Simulation summary

1. monoclinic Sr(NH2)2 (P2_1/c): r2SCAN+rVV10 density ρ 2.52 g/cc, formation energy with respect to competing phases -91 meV/atom, cohesive energy Ec 3.66 eV/atom [experimental value: Sr(NH2)2 (anatase type, I41/amd): density 2.45 g/cm³ (pycnometry)]
2. Na3NdBi (P4/nmm): DFT-r2SCAN formation energy -0.39 eV/atom
3. 1T-GeS2 (P-3m1), carriers: electrons: PBEsol, with HSE06's band energies electron mobility along the highest-mobility axis (full matrix elements) 150 cm²/(V s), basal-plane electron mobility 150 cm²/(V s), electron mobility along the c axis of a tetragonal, trigonal or hexagonal crystal 75 cm²/(V s), electron weighted mobility μw (mobility × DOS mass^(3/2)) 210 cm²/(V s), electron momentum scattering time 26 fs, thermopower magnitude at an electron density of 10¹⁸ cm⁻³ from the same model 480 μV/K
4. orthorhombic MgPt3O6 (Cmmm), element: Mg: harmonic phonons in HSE06 (as a correction to r2SCAN's) lowest HSE06 optical phonon frequency at Γ (negative if imaginary) 137 cm^-1, highest zone-centre mode wavenumber from HSE06 neglecting LO/TO splitting 776 cm^-1, wavenumber of the softest cell-doubling phonon with the HSE06 hybrid functional (negative when imaginary) 49 cm^-1, largest imaginary phonon frequency (HSE06, given as negative, 0 if none) 0 cm^-1, highest phonon wavenumber from the HSE06 hybrid functional 810 cm^-1, mean phonon wavenumber at the HSE06 level 417 cm^-1
5. rhombohedral MgBeC (R3m): vdW-DF3-opt2 density ρ 2.40 g/cc, formation energy with respect to competing phases 213 meV/atom
6. tetragonal Fe2CoNi5 (I4/mmm): DFT-r2SCAN total magnetic moment per atom 1.42 Bohr magnetons per atom
7. rhombohedral InAl(BO3)2 (R-3): DFT-r2SCAN density ρ 4.72 g/cc, formation energy with respect to competing phases -7 meV/atom, cohesive energy Ec 6.17 eV/atom
8. rhombohedral V4C3 (R-3m): DFT-r2SCAN cell volume per atom 9.7 Å³ per atom